DFT results

Al2Cd2O5 [Cc], (21-1)-oriented surface by r2SCAN meta-GGA → surface formation energy 1.33 J/m²
Au4Li2Rb [P4/mmm], (001)-oriented surface by r2SCAN meta-GGA → surface formation energy 0.32 J/m²
iridium diarsenide [Fdd2], (010)-oriented surface by r2SCAN meta-GGA → surface formation energy 1.42 J/m²
HfGeSi [Cmcm], (021) surface by r2SCAN meta-GGA → surface formation energy 1.15 J/m²
PdMgTb [P-62m], (21-30)-oriented surface by r2SCAN meta-GGA → surface formation energy 1.13 J/m²
Cu3SeCl2 [Imm2], (010)-oriented surface by r2SCAN meta-GGA → surface formation energy 0.10 J/m²
Re2GaO6 [P-31m], (10-13)-oriented surface by r2SCAN meta-GGA → surface formation energy 1.11 J/m²
Pt3IrSi2 [P-4m2], (112)-oriented surface by GGA-PBEsol → surface formation energy 2.10 J/m²
MgY2NSe2F [P-1], (-122)-oriented surface by r2SCAN meta-GGA → surface formation energy 0.61 J/m²
Y6WO12 [R-3], (21-31) surface by r2SCAN meta-GGA → surface formation energy 1.04 J/m²
Y3Zr2Sn2Sb [I4/mmm], (001) surface by r2SCAN meta-GGA → surface formation energy 0.62 J/m²
MoWZr [Imma], (110)-oriented surface by GGA-PBEsol → surface formation energy 3.11 J/m²
GaZn2PN4 [I-4], (101)-oriented surface by r2SCAN meta-GGA (remark: may be polar) → surface formation energy 2.32 J/m²
La5Si3O13 [P63/m], (11-20)-oriented surface by r2SCAN meta-GGA → surface formation energy 0.75 J/m²
Pt2Zr3N2 [R-3m], (0001)-oriented surface by r2SCAN meta-GGA → surface formation energy 0.99 J/m²
InNiLaH2 [Amm2], (131)-oriented surface, no spin by r2SCAN meta-GGA → surface formation energy 0.85 J/m²
Ga7Al7BiAs13 [R3], (10-14) surface by r2SCAN meta-GGA → surface formation energy 0.86 J/m²
Re3Si4Te3 [Im-3m], (100) surface by r2SCAN+rVV10 (remark: may be polar) → surface formation energy 1.26 J/m²
La2Th2UO10 [R-3m], (0001) surface by r2SCAN meta-GGA → surface formation energy 0.87 J/m²
NaHgAs7O18 [R3m], (10-14) surface by r2SCAN+rVV10 → surface formation energy 0.79 J/m²
LaSr2KGe2Se2S6 [P-1], (010)-oriented surface by r2SCAN+rVV10 → surface formation energy 0.45 J/m²
InCuIrCoHf3Sb2 [P3m1], (11-20)-oriented surface, no spin by r2SCAN meta-GGA → surface formation energy 1.88 J/m²
Hf2IrZn [Fm-3m], (111) surface by r2SCAN meta-GGA → surface formation energy 1.49 J/m²
BeBa5B2N6 [P4/mmm], (100)-oriented surface by r2SCAN+rVV10 → surface formation energy 0.77 J/m²